| compound | space group | case | method | remark | result |
|---|---|---|---|---|---|
| SrCaO<sub>4</sub> | C2/m, #12 | - | DD-RSH-CAM with spin-orbit coupling | - | computed energy by which the lowest direct gap exceeds the band gap with the DD-RSH-CAM functional 0.00 eV |
| Ni<sub>6</sub>VGe | P4/mmm, #123 | (113) surface plane | r²SCAN | - | workfunction 4.87 eV |
| HfNb2C2 | R-3m | - | r²SCAN+rVV10 | - | bulk modulus B 240 GPa |
| AgBa | Pnma, #62 | - | RPBE | +3.34 eV and +3.84 eV on other faces | carbon adsorption energy calculated with the RPBE functional 3.58 eV |
| rock-salt calcia | - | indium-on-calcium substitution | the study of a defect in HSE06 (with r²SCAN's lattice and size correction) | - | depth of the defect donor level from the conduction band edge (HSE06 hybrid functional) 1.13 eV; E<sub>A</sub> − E<sub>VBM</sub> of the defect (HSE06) 4.18 eV; deepest defect level from the nearest band edge (HSE06) 1.13 eV |
| AlLaTeO<sub>6</sub> | P-31c, #163 | (10-12) surface plane | r²SCAN | - | specific surface energy 1.14 J/m² |
| Ga<sub>7</sub>Fe<sub>8</sub>CuTe<sub>8</sub>O<sub>48</sub> | P312, #149 | - | HSE06 | - | computed bandgap energy 2.91 eV |
| brannerite-type CdV2O6 | C2/m | - | derived from HSE06, and from the study of self-trapping (r²SCAN+rVV10, with the carrier's self-interaction removed), with any spin-orbit correction | - | computed band gap (including any spin-orbit correction) minus the self-trapped hole level depth 2.97 eV |